1. TlCl3 [Pnnm], (011) surface: HSE06, with the vacuum from r2SCAN+rVV10 ionisation energy calculated with HSE06 8.80 eV, electron affinity χ calculated with HSE06 6.36 eV